dielectric-dependent PBE0 gives a-HfMgO₃ in contact with monolayer MoTe₂ (remark: a learned potential made the glass; this method failed its lab check) a calculated band gap of the dielectric of 6.166 eV.

dielectric-dependent PBE0 gives a-Ba₀.₉Ta₀.₁O₁.₁₅ in contact with monolayer MoTe₂ (remark: a learned potential made the glass; this method failed its lab check) a calculated band gap of the dielectric of 4.136 eV.

dielectric-dependent PBE0 predicts that amorphous Ba2Ga2O5 on 4H-SiC (remark: a learned potential made the glass) has a calculated band gap of the dielectric of 5.118 eV.

dielectric-dependent PBE0 gives a-Ga₀.₆Al₀.₄O₁.₅ in contact with InP (remark: a learned potential made the glass; this method failed its lab check) a calculated band gap of the dielectric of 5.384 eV.

dielectric-dependent PBE0 gives amorphous Zr0.9Ti0.1O1.22N0.52 on GaN (remark: a learned potential made the glass) a calculated band gap of the dielectric of 3.832 eV.

dielectric-dependent PBE0 predicts that a-Mg₀.₈Ta₀.₂O₁.₃ in contact with Si (remark: a learned potential made the glass; this method failed its lab check) has a calculated band gap of the dielectric of 6.137 eV.

dielectric-dependent PBE0 predicts that amorphous Hf0.9Ti0.1O2 on Ga2AsSb (remark: a learned potential made the glass; this method failed its lab check) has a calculated band gap of the dielectric of 5.824 eV.

dielectric-dependent PBE0 predicts that amorphous Pr0.7Ga0.3O1.5 on GaN (remark: a learned potential made the glass; 4f levels left out) has a calculated band gap of the dielectric of 5.153 eV.

dielectric-dependent PBE0 predicts that a-ErLaO₃ in contact with Si (remark: a learned potential made the glass; this method failed its lab check; 4f levels left out) has a calculated band gap of the dielectric of 5.273 eV.

dielectric-dependent PBE0 gives a-Ge₀.₉Al₀.₁O₁.₉₅ in contact with 4H-SiC (remark: a learned potential made the glass) a calculated band gap of the dielectric of 6.755 eV.

dielectric-dependent PBE0 gives amorphous Ho0.9Ga0.1O1.5 on 3C-SiC (remark: a learned potential made the glass; this method failed its lab check; 4f levels left out) a calculated band gap of the dielectric of 5.516 eV.

dielectric-dependent PBE0 predicts that a-Be₀.₉Ti₀.₁O₁.₁ in contact with Ge (remark: a learned potential made the glass; this method failed its lab check) has a calculated band gap of the dielectric of 6.679 eV.

dielectric-dependent PBE0 predicts that a-Sc₀.₆Si₀.₄O₁.₀₃N₀.₄₄ in contact with SiGe₃ (remark: a learned potential made the glass; this method failed its lab check) has a calculated band gap of the dielectric of 5.288 eV.

dielectric-dependent PBE0 gives amorphous La0.6Sc0.4O1.5 on AlGaAs2 (remark: a learned potential made the glass; this method failed its lab check) a calculated band gap of the dielectric of 5.373 eV.

dielectric-dependent PBE0 predicts that a-Mg₀.₆Lu₀.₄O₁.₂ in contact with 4H-SiC (remark: a learned potential made the glass) has a calculated band gap of the dielectric of 5.548 eV.

dielectric-dependent PBE0 gives a-HfO₂ in contact with Si (remark: a learned potential made the glass; this method failed its lab check) a calculated band gap of the dielectric of 6.233 eV.

dielectric-dependent PBE0 gives a-La₀.₇Si₀.₃O₁.₂N₀.₃ in contact with GaN (remark: a learned potential made the glass) a calculated band gap of the dielectric of 4.656 eV.

dielectric-dependent PBE0 gives a-Al₀.₆Sc₀.₄O₁.₂₉N₀.₁₄ in contact with GaN (remark: a learned potential made the glass) a calculated band gap of the dielectric of 5.926 eV.

dielectric-dependent PBE0 gives a-Mg₀.₆Ti₀.₄O₁.₄ in contact with GaAs (remark: a learned potential made the glass; this method failed its lab check) a calculated band gap of the dielectric of 5.850 eV.

dielectric-dependent PBE0 gives a-Al₀.₉Si₀.₁O₁.₅₅ in contact with Si (remark: a learned potential made the glass; this method failed its lab check) a calculated band gap of the dielectric of 7.501 eV.

dielectric-dependent PBE0 predicts that amorphous B0.9Ti0.1O1.55 on InGaAs2 (remark: a learned potential made the glass; this method failed its lab check) has a calculated band gap of the dielectric of 8.672 eV.

dielectric-dependent PBE0 gives a-B₀.₆Ta₀.₄O₁.₉ in contact with monolayer MoSe₂ (remark: a learned potential made the glass; this method failed its lab check) a calculated band gap of the dielectric of 6.769 eV.

dielectric-dependent PBE0 predicts that amorphous Sc0.6La0.4O1.5 on 4H-SiC (remark: a learned potential made the glass) has a calculated band gap of the dielectric of 5.620 eV.

dielectric-dependent PBE0 gives amorphous Sc0.9Hf0.1O1.55 on monolayer MoS2 (remark: a learned potential made the glass; this method failed its lab check) a calculated band gap of the dielectric of 5.847 eV.